First-principles data

HSE12 predicts that an ultrathin sheet of V₂CdBr₆ in C2/m, monoclinic (1 layer) (remark: not the ground state) has an ionisation energy of 6.98 eV. r²SCAN predicts that an O substitutional on C (O_C) (next to 4 Hf and 2 Zr) in Hf₂Zr₃C₅ in C2/m, monoclinic (1 in 15) has an average DOS within approximately ±0.4 eV of the Fermi level of 0.142 states/eV per atom. PBEsol predicts that Rb₂TeO₂F₄(101) in I4/m, tetragonal (20.4 Å film) has an electron affinity of 3.16 eV. LDA gives V₂Pd in P4/nmm, tetragonal an average DOS within approximately ±0.2 eV of the Fermi level of 0.917 states/eV per atom. r²SCAN gives NpPd₂Ge₂ in I4/mmm, tetragonal a magnetic moment per atom of 0.83 Bohr magnetons per atom. PBEsol gives Cd substituting for Nb in NbIr in P4/mmm (1 in 16) an average DOS within approximately ±0.4 eV of the Fermi level of 0.803 states/eV per atom. WC gives SrSiV₂O₈(101̄0) in P3̄, trigonal (13.8 Å film) an electron affinity of 5.53 eV. r²SCAN predicts that a neutral Be vacancy (site 1 of 2) in C14 Be2W in P63/mmc (36-atom cell) has an average DOS within approximately ±0.4 eV of the Fermi level of 0.264 states/eV per atom. mBEEF gives a Ru substitutional on Sn (Ru_Sn) in ilmenite-type CaSnO₃ (1 in 8) a computed electronic gap between occupied and empty levels of 0.945 eV. r²SCAN+rVV10 predicts that ZnSe has a computed largest eigenvalue gap in the neighborhood of the Fermi level of 1.877 eV and a computed electronic gap between occupied and empty levels of 1.877 eV. Measurements on it find a band gap of 2.7 eV (zincblende, 298 K). r²SCAN predicts that a Be substitutional on S (Be_S) (site 3 of 3) in TiS₃ in P2₁/m, monoclinic (1 in 24) (remark: doubtful: the moment doesn't fit the electron count, so bands are partly filled on this k-mesh) has a net magnetic moment of the simulation cell (spin only) of 0.818 Bohr magnetons and a largest atomic spin magnetic moment of 0.293 Bohr magnetons. LDA predicts that Ni₃Cu₂Ga(100) in Cmmm, orthorhombic (7.3 Å film) (remark: doubtful: it includes the strain energy of another functional's geometry) has a surface energy σ of 2.55 J m⁻².